DFT results

When the chlorine-on-oxygen substitutional defect in InGaZnO4 (amorphous, low density, 5.53 g/cm³) (site average, EF at the conduction-band edge, referenced to ½Cl2 and ½O2) is calculated with HSE06 hybrid DFT (remark: a learned potential made the glass; not checked against measurements), the formation energy (charge +1) is 1.59 eV.
We ran RPBE//rev-vdW-DF2 on a chemisorbed H atom on cyclopentadienyl-modified Ru(0001) (1.9 ligands/nm²) (lateral cell area: 1.59 nm²) (remark: the same calculation in rev-vdW-DF2 missed its lab check on clean surfaces) and found that its formation energy (against H2(g)) is -0.43 eV.
We ran RPBE//rev-vdW-DF2 on CH3NH on Mo(111) (remark: the same calculation in rev-vdW-DF2 missed its lab check) and found that its formation energy (against CH4(g), NH3(g) and H2(g)) is 0.45 eV.
We ran optB88-vdW//rev-vdW-DF2 on CH3CHC on Rh(211) (remark: the same calculation in rev-vdW-DF2 missed its lab check) and found that its formation energy (against CH4(g) and H2(g)) is 1.99 eV.
When Si(CH3)(N(C(CH3)(NCH(CH3)2))(CH(CH3)2)) adsorbed on Cu(111) is calculated with rev-vdW-DF2 (remark: this method missed its lab check), the formation energy (against CH4(g), SiH4(g), NH3(g) and H2(g)) is 5.80 eV.
When CH3O(ads) on RuAl(100) with Al termination is calculated with r2SCAN+rVV10//rev-vdW-DF2 (remark: the same calculation in rev-vdW-DF2 missed its lab check), the formation energy (against CH4(g), H2O(g) and H2(g)) is -0.19 eV.
We ran rev-vdW-DF2 on atomic H adsorbed on Ir(111) precovered with 23.3 B per nm² (1.03 nm² cell) (remark: this method missed its lab check on clean surfaces; the search may have missed a lower arrangement of the layer) and found that its formation energy (against H2(g)) is -0.75 eV and its change in adsorption energy from the clean surface (positive if weaker) is -0.25 eV.
We ran r2SCAN meta-GGA on the F_O defect in a-In-Zn-O (In/Zn = 1/5) (O site initially coordinated by four Zn (1.93, 1.99, 2.04, 2.07 Å), Fermi level at the CBM, chemical potentials from ½F2 and ½O2) (remark: a learned potential made the glass; not checked against measurements; one site in one model) and found that its formation energy (charge +1) is -1.50 eV.
We ran HSE06 hybrid DFT on N on O's site in amorphous In-Ga-Zn oxide (In:Ga:Zn = 1:2:1) (at an O site originally bonded to Ga at 1.84 Å, Zn at 1.92 Å, In at 2.10 Å, Fermi level at the conduction band minimum, against ½N2 and ½O2) (remark: a learned potential made the glass; not checked against measurements, and a related check on crystals missed; one site in one model; includes a lasting rearrangement of the glass) and found that its formation energy (charge -1) is 3.90 eV.
We ran HSE06 hybrid DFT on the H2O/2OH defect from one additional water molecule in amorphous In-Ga-Zn-O (cation composition 5:1:3) (mean over sites beside voids, Fermi level at the conduction band minimum, against water vapour) (remark: a learned potential made the glass; not checked against measurements, and a related check on crystals missed; without dispersion) and found that its formation energy (charge 0, as two hydroxyls) is -1.03 eV and its formation energy (charge 0, as a whole molecule) is -0.13 eV.
When CH3N(C)CHC on Co(0001) is calculated with rev-vdW-DF2 (remark: this method missed its lab check), the formation energy (against CH4(g), NH3(g) and H2(g)) is 4.67 eV.
When vacant N site near the junction of Si3N4 with the (001) surface of Si (depth 3.2 Å in a-Si3N4 from interface 1, site with 3 Si bonds, Fermi level at the Si valence-band maximum, referenced to N2 molecules) is calculated with HISS (remark: one site in one model; the defect moves or rebonds away from this site; not checked against measurements), the formation energy (charge -1) is 4.11 eV.
When SiBr2N(CH3)2 adsorbed on the (010) surface of ScSi with mixed Sc/Si termination (lattice parameters c < a < b) is calculated with rev-vdW-DF2 (remark: this method missed its lab check; some starts fell apart, so it may be short-lived), the formation energy (against CH4(g), NH3(g), SiH4(g), HBr(g) and H2(g)) is -2.29 eV.
When SiH3 on Ni(111) is calculated with rev-vdW-DF2 (remark: this method missed its lab check), the formation energy (against SiH4(g) and H2(g)) is -1.68 eV.
When interstitial O in amorphous In-Ga oxide (In:Ga = 3:1) (at a site where it rests at charge 0 as a peroxide ion, with O bonded to Ga at 2.03 Å, Ga at 2.03 Å, In at 2.22 Å, and O bonded to In at 2.25 Å, In at 2.29 Å, Fermi level at the conduction band minimum, against ½O2) is calculated with HSE06 hybrid DFT (remark: a learned potential made the glass; not checked against measurements, and a related check on crystals missed; a single hole may be bound too weakly; one site in one model), the formation energy (charge -1) is 0.76 eV.
We ran HISS on interstitial H near the interface of Si3N4 on the polar faces of GaN (0.0 Å into the amorphous Si3N4 from interface 2, the N face, (000-1), of GaN against Si3N4, bonded to 1 N at charge +1, bonded to 1 N at charge -1, Fermi level at the VBM of GaN, against H2 molecules) (remark: one site in one model; the defect moves or rebonds away from this site; not checked against measurements) and found that its formation energy (charge +1) is -3.17 eV.